compound	symmetry	case	theory	remark	result
Al2CuSc3	P4/mmm	-	DFT (r2SCAN)	-	lattice constant a 3.222 Å; lattice constant c 10.75 Å; density 3.756 g/cm³; mean distance to the nearest neighbour 2.872 Å
ordered TiSnTe1.5S0.5Se2	P1	applied [010]–[001] shear of +1.2%	DFT (PBEsol)	-	energy relative to the unstrained cell 0.128 meV/atom; shear stress 0.114 GPa
BiNa2OF5	I4mm	-	TASK	-	theoretical smallest direct gap 3.092 eV
chalcopyrite ZnSiAs2	I-42d	-	DFT (PBEsol)	without LO-TO splitting	highest zone-center phonon frequency 390 cm-1